Simulation summary

GFN1-xTB (tight binding) gives ordered Sn0.1Ge0.9 (Imm2) a lowest optical phonon at the zone centre (negative if imaginary) of 44.60 cm⁻¹.

PBE gives a two-dimensional crystal of antimony tritelluride (+0.5% biaxial strain in its plane) a lowest optical phonon at the zone centre (negative if imaginary) of 44.38 cm⁻¹.

PET-OMAD-S (machine-learned potential) predicts that Ga3Li (Pm-3m) (-1.6% biaxial strain in the (111) plane) has a lowest optical phonon at the zone centre (negative if imaginary) of 84.41 cm⁻¹.

GFN1-xTB (tight binding) gives W6Mo (Fmmm) a lowest optical phonon at the zone centre (negative if imaginary) of 45.67 cm⁻¹.

PBEsol+D3 gives wurtzite zinc(II) selenide (+2.4% biaxial strain in the (10-10) plane) a lowest optical phonon at the zone centre (negative if imaginary) of 44.00 cm⁻¹.

PBE predicts that Cs2PdI6 (Fm-3m) (+2% uniaxial strain along [110]) has a lowest optical phonon at the zone centre (negative if imaginary) of 15.56 cm⁻¹.

r²SCAN predicts that In2AlAs2Sb (P3m1) (-1.6% biaxial strain in the (0001) plane) has a lowest optical phonon at the zone centre (negative if imaginary) of 33.95 cm⁻¹.

CHGNet 0.3.0 (machine-learned potential) predicts that a two-dimensional crystal of rhenium ditelluride (on the lattice of WTe2) has a lowest optical phonon at the zone centre (negative if imaginary) of 98.37 cm⁻¹.

MACE-MPA-0 (machine-learned potential) gives Mg2AsCl (R3m) (on the lattice of Mg2PCl) a lowest optical phonon at the zone centre (negative if imaginary) of 29.93 cm⁻¹.

PBE+D3 gives trigonal tellurium a lowest optical phonon at the zone centre (negative if imaginary) of 80.46 cm⁻¹.

MACE-MPA-0 (machine-learned potential) predicts that NbWO5 (I4mm) has a lowest optical phonon at the zone centre (negative if imaginary) of -301.9 cm⁻¹.

LDA predicts that thallium indium sulfide-II (+4.5% shear strain between [0001] and [11-20]) has a lowest optical phonon at the zone centre (negative if imaginary) of 37.64 cm⁻¹.

PBEsol predicts that CdSiMoO6 (P312) (+1.2% uniaxial strain along [1-100]) has a lowest optical phonon at the zone centre (negative if imaginary) of -40.81 cm⁻¹, a mean electronic relative permittivity of 5.459 and a long-wavelength refractive index (mean over directions) of 2.337.

PBE+D3(BJ) gives alpha-stannous oxide (+1.6% uniaxial strain along [001]) a lowest optical phonon at the zone centre (negative if imaginary) of 110.2 cm⁻¹.

SevenNet-0 (machine-learned potential) predicts that GaAlO3 (I4/mcm) has a lowest optical phonon at the zone centre (negative if imaginary) of -312.4 cm⁻¹.

PET-OMAD-S (machine-learned potential) gives a sheet of WSSe (-1.2% biaxial strain in its plane) a lowest optical phonon at the zone centre (negative if imaginary) of 196.8 cm⁻¹.

PBE+D3(BJ) predicts that SiSSe (P3m1) has a lowest optical phonon at the zone centre (negative if imaginary) of 177.8 cm⁻¹ and a mean electronic relative permittivity of 8.631.

PBE predicts that Na2HCl (P4/mbm) has a lowest optical phonon at the zone centre (negative if imaginary) of -85.88 cm⁻¹ and a mean electronic relative permittivity of 2.825.

MACE-MPA-0 (machine-learned potential) gives Ag3Cu3Sn2 (Pm) a lowest optical phonon at the zone centre (negative if imaginary) of 45.52 cm⁻¹.

MACE-MPA-0 (machine-learned potential) gives hcp magnesium metal (P6_3/mmc) (+2.25% uniaxial strain along [11-20], other dimensions held) a lowest optical phonon at the zone centre (negative if imaginary) of 116.9 cm⁻¹.

As measured, PbF2 (Pnma) has a refractive index of 1.847 (at 589 nm, cation coordination 9, mean if anisotropic). As measured, PbF2 (phase not stated) has an electronic permittivity of 3.08. PBEsol gives orthorhombic lead difluoride a lowest optical phonon at the zone centre (negative if imaginary) of 22.79 cm⁻¹, a mean electronic relative permittivity of 3.702 and a long-wavelength refractive index (mean over directions) of 1.924.

MACE-MPA-0 (machine-learned potential) predicts that CaAg4Sb2 (R-3m) has a lowest optical phonon at the zone centre (negative if imaginary) of 41.79 cm⁻¹.

PBEsol gives ordered In0.5Ga0.5P (P3m1) (+1.8% shear strain between [1-100] and [11-20]) a lowest optical phonon at the zone centre (negative if imaginary) of 60.05 cm⁻¹.

r²SCAN predicts that MoRu (P-6m2) (at 2.5 GPa) has a lowest optical phonon at the zone centre (negative if imaginary) of 128.8 cm⁻¹.